Computed values

We ran SCAN on GeO8Pb3 (P2) (remark: doubtful: it includes the strain energy of another functional's geometry) and found that its mixing enthalpy with respect to Pbcn PbO2 and Pbcn GeO2 is 42.24 meV/atom.

When Ge3O8Pb (P2) is calculated with SCAN (remark: doubtful: it includes the strain energy of another functional's geometry), the mixing enthalpy with respect to Pbcn PbO2 and Pbcn GeO2 is 58.59 meV/atom.